Calculated properties

Compound	Symmetry	Case	Method	Remark	Result
amorphous InGaZnO4 generated with a cooling rate of 270 K/ps	-	O atom (neighbours Ga at 1.87 Å (which has 4 O), In at 2.12 Å (4 O), In at 2.16 Å (5 O); 2.61 Å from the defect) at an O vacancy holding one H (charge +1; as H on metal; the missing O was bonded to 2 In, 1 Ga and 1 Zn; nearest metals Ga at 1.8 Å, In at 2.2 Å, In at 2.3 Å, Zn at 2.4 Å and In at 3.6 Å)	r2SCAN meta-GGA	such values missed their lab check; a learned potential made the glass	nuclear quadrupole coupling constant C_Q of ¹⁷O 6.82 MHz; electric field gradient asymmetry parameter 0.18
gas-phase reaction Al(CH3CH(CH2)CH3)2Br → Al(CH3CH(CH2)CH3)(CH3)Br + CH3CHCH2	-	-	transition-state theory on ωB97M(2)//PBE0-D3(BJ) with Lindemann falloff	the same calculation in ωB97M-V missed its lab check on main-group rates	log10 of the rate coefficient in s⁻¹ at 300 °C with N2 as bath gas at 100 Pa -1.5
A15 Mo3Al	Pm-3n, cubic	J ∥ [10-1] on (111), single crystal, Fuchs-Sondheimer-type diffuse surfaces with p = 0	r2SCAN + a Boltzmann size-effect model	not checked against measurements; its bulk resistivity comes from a calculation that missed its lab check	square-wire resistivity at 295 K and 5 nm linewidth 48.3 μΩ-cm; square-wire resistivity at 295 K and 10 nm linewidth 34.5 μΩ-cm; square-wire resistivity at 295 K and 20 nm linewidth 27.5 μΩ-cm
O vacancy near the interface of amorphous Al2O3 on bixbyite In2O3(001)	-	1.9 Å into the amorphous Al2O3 from interface 2, total charge +1, reaction: H in the O vacancy → the vacancy + H on a nearby anion	r2SCAN meta-GGA	one path at one site in one model; not checked against measurements	E_a,fwd 2.18 eV
Ti2CN	I41/amd	Co migration by the vacancy mechanism, an ordered alloy, on Ti's site, paired with a vacancy of Ti	optB86b-vdW on r2SCAN geometries	the same calculation in r2SCAN missed its lab check; diffusion in real samples may be far faster	activation energy of diffusion with equilibrium vacancies, referenced to bulk Ti 9.24 eV
Zn at the Σ19 (116)[1-10] STGB in bcc Mo	-	on a Mo site at a distance of 1.6 Å from the grain boundary plane, 1 solute atom per 0.61 nm² of boundary	r2SCAN meta-GGA	this method missed its lab check	E_seg relative to a substitutional site in bulk Mo (negative if bound) -0.47 eV
Ir substitutional at the Pt site of freestanding single-layer 1T-PtSe2	-	-	r2SCAN+rVV10	not checked against measurements	formation energy when neutral (from fcc Ir and fcc Pt) 0.91 eV
tetragonal ZrO2	-	Sb_Zr defect	HSE06 hybrid DFT	-	d_NN(Sb–O) at q = +1 1.93 Å; Δr(Sb) from the lattice site, q = +1 0.24 Å; d_NN(Sb–O) at q = -1 2.21 Å; Δr(Sb) from the lattice site, q = -1 0.03 Å
gas-phase abstraction Ir(MeCp)(chd) + O → Ir(cyclo[C(CH2)CHCHCHCH])(chd) + OH	-	chd: 1,3-cyclohexadiene	r2SCAN-D4//ωB97X-D3(BJ)	the same calculation in ωB97M-V missed its lab check on activation energies; a lower saddle may exist	activation enthalpy at 298 K relative to the separated reactants on the triplet surface -45.9 kJ/mol
amorphous SiO2 with 4.1 OH per 100 Å² of surface	-	MoOCl4 adsorbed on a full inhibitor layer of (dimethylamino)trimethylsilane (bound by SiMe3(NMe2) + H* → SiC3H9* + C2H7N; 2.8 per nm²), less one molecule per cell,, cell footprint 1.45 nm², gas pressure set to 10 Pa	transition-state theory on r2SCAN+rVV10	not checked against measurements; one patch of a glass that a learned potential made; the slab has a lower form; with estimated vibrations	log10 of the equilibrium site occupancy (fraction of sites) by the intact molecule at 400 °C, neglecting reactions -8.9
Al	Fm-3m, cubic	indium replacing aluminum at the pure edge (1/2)⟨110⟩ dislocation, b = 1/2⟨110⟩, line direction ⟨112⟩, slip plane (111), defect spacing of 9.8 Å along the line	r2SCAN on PBEsol geometries	this method missed its lab check	defect–dislocation binding energy, positive for attraction 0.43 eV
H-terminated Si(001)-2×1 (except at the reaction site)	-	reaction AlCl3(g) → AlCl2* + Cl* (dissociative adsorption) at the two atoms of one dimer (bare Si and bare Si), calculated in a cell of 2.36 square nanometers	transition-state theory on RPBE//r2SCAN+rVV10	r2SCAN+rVV10 missed its lab check on barriers; the saddle may be that of another motion	log10 k for the surface reaction of the adsorbed reactant (k in s⁻¹, 400 °C) 12.1; log10 k for the surface reaction of the adsorbed reactant (k in s⁻¹, 600 °C) 12.2; log10 k for the surface reaction of the adsorbed reactant (k in s⁻¹, 800 °C) 12.3; log10 k for the surface reaction of the adsorbed reactant (k in s⁻¹, 1000 °C) 12.3
fluorosilicate glass (SiOF) with 7 atomic percent fluorine (model composition Si36F8O68)	-	one Xe atom, static structure, most stable location in one simulation box, center-to-nearest-atom distance in undisturbed glass: 3.61 Å, shortest contact: Xe···F 3.64 Å	r2SCAN+rVV10	the glass is a bond-switching model	largest harmonic wavenumber of the guest species with the host immobilized 40 cm⁻¹; 2nd highest harmonic frequency from the guest-only partial Hessian 20 cm⁻¹; rigid-host harmonic frequency ω of guest mode 3 (in descending order of frequency) 10 cm⁻¹
amorphous In-Ga-Zn oxide (In:Ga:Zn = 1:1:2)	-	O atom (bonded to 2 In, 1 Ga and 1 Zn; 2.58 Å from the defect) at an O vacancy (charge 0; the missing O was bonded to 1 In, 1 Ga and 2 Zn; nearest metals Zn at 1.6 Å, In at 1.9 Å, Zn at 2.3 Å, Ga at 2.5 Å and Zn at 3.2 Å)	LAK on r2SCAN geometries	such values missed their lab check; a learned potential made the glass; it may ionize in a larger cell; includes a lasting rearrangement of the glass	nuclear quadrupole coupling constant C_Q of ¹⁷O -3.07 MHz
W2N	I41/amd, tetragonal	tantalum diffusion by exchange with a vacancy, on the W sublattice, in a pair with one W vacancy	optB86b-vdW on r2SCAN geometries	the same calculation in r2SCAN missed its lab check; may be off by 1 eV or more, as the host rearranges round the W vacancy; the host's order may not be its lowest; a lower path may be missing	activation energy of diffusion at a fixed vacancy concentration 4.71 eV
surface reaction CH3Cl* → CH3* + Cl* on the Si-terminated MnP-type RhSi(011) surface (axes b < a < c)	-	-	r2SCAN+rVV10//rev-vdW-DF2	not checked against measurements	reaction energy at infinite separation of the adsorbed species -2.14 eV